Q: What does r²SCAN+rVV10 give for lithium hydrosulfide in R3m?
A: The E_f is -0.8 eV atom⁻¹.
Measurements on LiSH (phase not stated) find a formation enthalpy of -254.4 kJ/mol.